{"formula": "Y2MgVO6", "sg": "P21/c", "case": "(001) surface, ending in 1.5 O (out of 2 O) over MgV, from the bulk band edges", "xc": "r²SCAN+U", "E_vac − E_CBM [eV]": 3.41}
{"formula": "BaHfSi3O9(11-20) surface", "sg": "P-6c2, #188", "case": "half a layer of Si2O4 termination above O, from the bulk band edges", "xc": "HSE06 hybrid DFT", "E_vac − E_CBM [eV]": 2.20}
{"formula": "AgMg2GaS4", "sg": "I-42m", "case": "(110) surface, ending in AgGaS2 over S, from the bulk band edges", "xc": "r2SCAN meta-GGA", "E_vac − E_CBM [eV]": 3.88}
{"formula": "Rb2B12H12", "sg": "Fm-3", "case": "(331) surface, ending in H (out of BH) over H (out of BH2), BH (out of B2H), H (out of BH), B (out of BH), B (out of B2H), B, RbH, BH (out of BH2), BH, B (out of BH) and BH2, from the bulk band edges", "xc": "HSE06 hybrid DFT", "E_vac − E_CBM [eV]": 1.30}